With RPBE//rev-vdW-DF2, we obtain for the reaction SiBr(CH3)3* → SiBr(CH3)2* + CH3* on W(110) (remark: not checked against measurements) a reaction energy with each species adsorbed separately of 1.54 eV. Calculations on the etch step (*N)3Si(NH2) + HF(g) + HF(g) → (*N)3SiF + HF(g) + NH3(g) (HF replacing NH2, with a second HF as the proton's relay) on NH2/NH-terminated β-Si3N4(10-10) (4.5 NH2/nm², 4.5 NH/nm²) (computational cell spanning 1.32 nm² in the surface plane) with r²SCAN+rVV10 (remark: a proton is already shared or passed in the adsorbed state) yield a ZPE contribution to E_coads of both molecules before reaction of 0.18 eV. Calculations on cubic ZnS (F-43m) containing 8.0×10²⁰ cm⁻³ substitutional Al on Zn sites (3.12% site fraction) (periodic charge-neutral doping, pristine r2SCAN lattice constants, SOC not included) with HSE06 on r²SCAN geometries (remark: this method missed its lab check) yield a calculated bandgap shift upon doping, measured between the host-like band edges of -0.074 eV. With rev-vdW-DF2, we obtain for the band of the O-H stretch of hydrogen-bonded OH bonded to Hf (one mode per cell) at the reacting site after the step O-Hf(C5H5)2Cl* + H2O → O-Hf(C5H5)2(OH)* + HCl (earlier: HfCp2Cl2 binds at O-H and loses Cl as HCl) on OH-terminated α-cristobalite SiO2(101) with 4.9 single Si-OH groups per nm² (cell covering 1.6 square nanometres) (remark: such values missed their lab check in r2SCAN+rVV10; the product may have lower forms) a harmonic vibrational wavenumber ν̃ of 3573 cm⁻¹. With r2SCAN, we obtain for a Zn atom (bonded to 5 O; 3.93 Å from the defect) at an O vacancy (charge 0; the missing O was bonded to 1 Ga and 2 Zn; nearest metals Ga at 1.5 Å, Zn at 1.5 Å, Zn at 1.9 Å, Ga at 3.0 Å and Zn at 3.3 Å) in amorphous Ga-Zn oxide (Ga:Zn = 1:2) (remark: such values missed their lab check; a learned potential made the glass) a nuclear quadrupole coupling constant C_Q of ⁶⁷Zn of 28.0 MHz and an EFG asymmetry parameter η of 0.87. Calculations on aqueous Ge-Si scission with HF as the etching species (Ge(SiH3)(OH)2-SiH3 cluster for SiGe) (plus 6 explicit H2O, etchant conc. 1 M, proceeding associatively) with ωB97M-V/SMD//B3LYP-D4 (remark: this method missed its lab check) yield a Gibbs free energy of association of the separated reactants into the reactant complex at 25 °C of 16.0 kJ/mol, a first transition-state free energy referenced to the reactants at infinite separation (germanium–fluorine bond formation, 25 °C) of 52.1 kJ/mol, a relative free energy ΔG of the adduct IM1 at 25 °C (separated reactants taken as zero) of 42.8 kJ/mol, a Gibbs free energy of TS2 (Ge–Si bond cleavage) relative to the separated reactants at 25 °C of 143.5 kJ/mol, a G(INT2) − G(separated reactants) at 25 °C (bond broken, new group on the center) of 137.7 kJ/mol and a Gibbs free energy of TS3 (2 H transfers) relative to the separated reactants at 25 °C of 146.7 kJ/mol. With r²SCAN+rVV10, we obtain for Co_6 on TiN(111) covered by a full O layer at the positions of the next N, H attached to one O out of three (most stable 3D or vertical isomer) (remark: an idealized termination) a shortest Co-Co distance in the cluster of 2.24 Å, a closest contact with a surface O atom of 1.86 Å, a Bader charge transfer from the cluster to the support (positive when the cluster loses electrons) of 0.84 e, a cluster-projected net spin moment, Hirshfeld scheme of 12.9 μ_B and an adhesion energy of the cluster to the support, without cluster relaxation energy (positive = attractive) of 4.08 eV. Calculations on the reaction AlH3(N(CH3)3)* → AlH3* + N(CH3)3* on Al/Ir-terminated IrAl(110) precovered with 3.9 Al per nm² (1.02 nm² of surface per periodic cell) with rev-vdW-DF2 (remark: this method missed its lab check on clean surfaces' barriers; the surface itself rearranges; the barrier may be far too high, as the path may not begin at the reactant's lowest pose; only an estimate, as no saddle converged) yield an E_TS − E_IS, with the adsorbed reactant as initial state of 0.84 eV.